DFT results

excess oxygen atom in a-Zr41Si11N48, mean over supercells, 50 % occupancy of the lowest-energy site vs. ideal triplet O2 gas by RPBE on rescaled r2SCAN geometries (remark: not checked against measurements; a most stable site has a host atom moved to another place, and a lower one may have been missed; the glass itself settled at a site, which makes this unsure; a site's energy may be too low, if the glass itself settled; a learned potential made the glass) -> log10 gas pressure (bar, 25 °C) -141.2, log10 gas pressure (bar, 100 °C) -110.9, log10 gas pressure (bar, 400 °C) -57.3
excess argon atom in a-Ta4N5, mean over cells, most stable site half filled in equilibrium with ideal Ar gas by RPBE on rescaled r2SCAN geometries (remark: not checked against measurements; a most stable site has a host atom moved to another place, and a lower one may have been missed; a cell of the glass isn't fully settled; a learned potential made the glass) -> log10 gas pressure (bar, 25 °C) 60.9, log10 gas pressure (bar, 100 °C) 50.0, log10 gas pressure (bar, 400 °C) 30.7
excess hydrogen atom in a-W64B20N16, mean across supercells, equilibrium occupancy θ = 0.5 at the most stable site, ideal H2 gas by r²SCAN (remark: not checked against measurements; a learned potential made the glass) -> log10 gas pressure (bar, 25 °C) 5.9, log10 gas pressure (bar, 100 °C) 6.0, log10 gas pressure (bar, 400 °C) 6.5
excess nitrogen atom in a-Ti37Al27C36, mean across supercells, equilibrium occupancy θ = 0.5 at the most stable site, ideal N2 gas by PBEsol on rescaled r2SCAN geometries (remark: not checked against measurements; the glass itself settled at a site, which makes this unsure; a cell of the glass isn't fully settled; a most stable site has a host atom moved to another place, and a lower one may have been missed; a learned potential made the glass) -> log10 gas pressure (bar, 25 °C) -73.5, log10 gas pressure (bar, 100 °C) -56.9, log10 gas pressure (bar, 400 °C) -27.6
excess helium atom in a-W2N, mean over cells, most stable site half filled in equilibrium with ideal He gas by RPBE on rescaled r2SCAN geometries (remark: not checked against measurements; a cell of the glass isn't fully settled; a learned potential made the glass) -> log10 gas pressure (bar, 25 °C) 26.7, log10 gas pressure (bar, 100 °C) 22.5, log10 gas pressure (bar, 400 °C) 15.2
excess chlorine atom in a-TiN, mean across supercells, equilibrium occupancy θ = 0.5 at the most stable site, ideal Cl2 gas by PBEsol on rescaled r2SCAN geometries (remark: not checked against measurements; the glass itself settled at a site, which makes this unsure; a most stable site has a host atom moved to another place, and a lower one may have been missed; a site's energy may be too low, if the glass itself settled; a learned potential made the glass) -> log10 gas pressure (bar, 25 °C) -54.3, log10 gas pressure (bar, 100 °C) -41.5, log10 gas pressure (bar, 400 °C) -18.9